First-principles data

Compound	Space group	System	Functional	Remark	Highest Γ-point phonon frequency [cm-1]
W-Mo compound WMo$_{8}$	I4/mmm	+2.4% biaxial strain in the (100) plane	PET-MAD-S 1.6 (machine-learned potential)	without LO-TO splitting	239
copper indium gallium telluride (Cu$_{2}$InGaTe$_{4}$)	I$\bar{4}$2m	-	GGA-PBEsol	without LO-TO splitting	213
ZrAs$_{2}$O$_{6}$F$_{2}$	P$\bar{3}$m1	-	HSE06+D3	without LO-TO splitting	1047
F6RaSn	R-3	P = 6 GPa	GGA-PBEsol	without LO-TO splitting	571
HfBe2	P6/mmm	-	HISS	without LO-TO splitting	631
calcium cobalt carbide (Ca$_{3}$CoC$_{4}$)	C2/m	-	GGA-PBEsol	without LO-TO splitting	1625
InGa$_{2}$TeSe$_{2}$	P3m1	+1.2% biaxial strain in the (0001) plane	r²SCAN+D3(BJ)	without LO-TO splitting	288
ordered Cd$_{0.25}$Zn$_{0.75}$Te	P$\bar{4}$m2	-1.6% biaxial strain in the (001) plane	r2SCAN meta-GGA	without LO-TO splitting	197